Simulation summary

RPBE on rescaled r2SCAN geometries predicts that He at a vacancy trap on the N sublattice of molybdenum mononitride (MoN) [Pnma] (He next to 4 Mo and 3 N) (remark: not checked against measurements) has a binding energy of interstitial He to the vacancy (positive if they attract, without zero-point energy) of 0.98 eV and a binding energy of interstitial He to the vacancy (positive if they attract, with zero-point energy from r2SCAN) of 1.03 eV.
r2SCAN+rVV10 on rev-vdW-DF2 geometries predicts that an ordered monolayer of the phosphonic acid C12H27O3P (R-PO(OH)2 → RPO3H* + ½ H2, R = dodecyl) on uncoated θ-TaN(0001) whose outermost layer is Ta (3.84 molecules per nm², 2 per cell) (remark: not checked against measurements; the uncoated surface has a lower, rebuilt form; a head's P has sunk onto the metal, so it's no plain phosphonate; a packing with broken molecules is lower, so the layer may not last; a proton has passed between the heads, so the equation gives their average form) has a reaction energy per molecule (from the uncoated surface and the gas, negative if favourable) of -4.34 eV.
DFT-r2SCAN predicts that cleavage along a (111) plane doped with Si at Co sites in cobalt disilicide (CoSi2) [Fm-3m] (fluorite-type structure, 2.05 Si per nm² or 1 per 4 primitive cells of the plane, neutral cell, cut between atomic planes 1.53 Å apart, with Si outermost on both sides, with Si on the relaxed surface after cleaving) has a work function (of the face with Si) of 4.58 eV.
DFT-r2SCAN predicts that an O atom (bonded to 1 Ga and 2 Zn; 3.65 Å from the defect) at interstitial H (charge -1; as H on metal; nearest metals Zn at 1.7 Å, Ga at 1.8 Å, Ga at 2.7 Å, Zn at 2.8 Å and Zn at 3.0 Å) in amorphous Ga-Zn-O with Ga:Zn = 1:2 (remark: not checked against measurements; a learned potential made the glass; usually not the lowest form at this charge; includes a lasting rearrangement of the glass; without the cell's charged background, about 0.2 eV higher per unit of positive charge; with the core hole its sign may differ) has an initial-state O 1s binding-energy shift (relative to its element's mean in the defect-free film) of -0.30 eV and an initial-state O 1s binding-energy shift (relative to the same atom without the defect) of 0.01 eV.
LAK on r2SCAN geometries gives an O atom (of a hydroxyl; neighbours Zn at 2.04 Å (which has 4 O), Zn at 2.22 Å (5 O), In at 2.52 Å (6 O); H at 0.970 Å; 0.97 Å from the defect) at interstitial H (charge +1; as a hydroxyl; nearest metals Zn at 2.4 Å, Ga at 2.6 Å, Zn at 2.6 Å, Zn at 2.7 Å and In at 2.8 Å) in amorphous mixed oxide of indium, gallium and zinc in the atomic proportions 5:1:6 (remark: such values missed their lab check; a learned potential made the glass) a quadrupole coupling C_Q of ¹⁷O of -6.67 MHz and a field-gradient asymmetry η of 0.36.
DFT-r2SCAN gives an O atom (bonded to 3 In and 1 Ga at 2.04 to 2.29 Å) in amorphous In-Ga-O with In:Ga = 3:1 (defect-free, quenched sample 7) (remark: such values missed their lab check; a learned potential made the glass) a quadrupole coupling C_Q of ¹⁷O of 3.62 MHz and a field-gradient asymmetry η of 0.37.
DFT-HSE06 gives interstitial O near the interfaces of the Hf0.5Zr0.5O2/SiO2 stack on Si(001) (0.9 Å into the amorphous SiO2 from interface 1, the upper (001) face of Si against SiO2, bonded to 2 Si at charge +1, bonded to 2 Si at charge -2) (remark: one site in one model; its rebonding leaves an atom further out short of a bond; the defect moves or rebonds away from this site; this method missed its lab check) an isotropic Si-29 hyperfine coupling of the atom with the most spin (charge state -1) of -267.3 MHz.
HISS gives a V_O–H pair near the orthorhombic Hf0.5Zr0.5O2(100)/amorphous SiO2 heterointerface (1.8 Å into the orthorhombic Hf0.5Zr0.5O2 from interface 2) (remark: one site in one model; the passivant doesn't stay bonded at the defect; its depth differs with its charge; the same calculation in HSE06 missed its lab check) a transition level above valence band of orthorhombic Hf0.5Zr0.5O2 (+3/+1) of 3.67 eV.
DFT (LDA) predicts that polar Pca2₁ orthorhombic ZrO2 ((011) film at -3% biaxial strain, lowest unconstrained path found for polarization reversal in 32 formula units) (remark: not checked against measurements; the path passes a structure below both polar states) has a switching barrier of 6.1 meV per formula unit.
r2SCAN ΔSCF on r2SCAN+rVV10 geometries predicts that an Al atom (in CH3Al; bonded to C, and to 3 Ge of the surface) of the adsorbed product of the step AlMe2* → AlMe* + Me* (earlier: AlMe3 monomer dissociates at its bond to Me) on clean Ge(100)-p(2×2) surface with asymmetric dimers (coverage 0.78 per nm²) (remark: its lab check passed, but had no case like this; its calibration, in a metal, may not carry over; the product may have lower forms) has a core-level Al 2p3/2 binding energy (from the vacuum level of the adsorbate-free surface, calibrated to one measured line) of 77.84 eV.
r2SCAN on r2SCAN+rVV10 geometries gives a Cl atom (in Cl3Ge; bonded to Ge, and to Hf of the surface; one of 2 alike) of reacted GeCl4 (split into Cl3Ge (on Hf and O) and Cl (on Hf)) on bare, unpassivated (-111) surface of the monoclinic polymorph of HfO2 (coverage 0.76 per nm²) (remark: other products may be lower) a Bader charge of Cl (ground state) of -0.54 e, a Bader charge of Cl (with the core hole, counting its charge) of 0.10 e, an adsorbate's gain of Bader electrons with the core hole (which overstates the charge transfer) of 0.19 and a range of the initial-state Cl 2p3/2 shifts over the like atoms (highest less lowest) of 0.23 eV.
r2SCAN+rVV10//rev-vdW-DF2 gives MoO2(acac)2 adsorbed on Mo(321) precovered with 16.2 B per nm² (1.67 nm² cell, acac: acetylacetonate) (remark: the same calculation in rev-vdW-DF2 missed its lab check on clean surfaces) an adsorption energy (negative if bound) of -4.85 eV.
r2SCAN+rVV10 gives the reaction Al-O-H* + LaCp3 → Al-O-La(C5H5)2* + CpH (next cycle's ligand exchange; following O-H* + AlMe3 → O-AlMe2* + CH4 and then O-AlMe2* + H2O → O-AlMe(OH)* + CH4 and then O-AlMe(OH)* + H2O → O-Al(OH)2* + CH4; the grafted Al is bonded to one O and one OH of the surface) on α-cristobalite SiO2(101) surface with 4.9 single silanol groups/nm² (1.63 nm² cell) (remark: the reference surface relaxed to a lower form; the starting fragment isn't quite the equation's) a zero-point correction to the activation barrier (from the adsorbed state) of -0.14 eV, a zero-point correction to the transition-state energy (relative to the separated reactants) of -0.14 eV, a zero-point correction to the adsorption energy before reaction of 0.00 eV and a zero-point correction to the reaction energy (from the separated reactants to the separated products) of -0.05 eV.
HISS gives Zn on Ti's site in tetragonal SrTiO3 [I4/mcm] (net spin 0 μB at charge 0 and 1 μB at charge -1) (remark: one charge is never the lowest (negative U); one vibration describes it poorly; depends on the cell's size; may include a distortion of the host itself; such values missed their lab check) an effective phonon energy (charge 0, along the 0/-1 configuration coordinate) of 68 meV and an effective phonon energy (charge -1, along the 0/-1 configuration coordinate) of 28 meV.
ωB97X-D3(BJ) predicts that gaseous TePh2⁻ (doublet, anion of: diphenyltellurium) (remark: the ion is at best metastable) has a zero-point energy of 4.864 eV.
transition-state theory with Eckart tunneling on ωB97M-V//ωB97X-D3(BJ) predicts that the gas-phase ligand-exchange reaction ZrF4 + SiH2I2 → ZrF3I + SiH2FI (remark: not checked against measurements) has a log10 of the rate constant in cm³ molecule⁻¹ s⁻¹ (100 °C, high-pressure limit) of -19.9, a log10 of the rate constant in cm³ molecule⁻¹ s⁻¹ (200 °C, high-pressure limit) of -18.7, a log10 of the rate constant in cm³ molecule⁻¹ s⁻¹ (300 °C, high-pressure limit) of -18.0 and a log10 of the rate constant in cm³ molecule⁻¹ s⁻¹ (400 °C, high-pressure limit) of -17.4.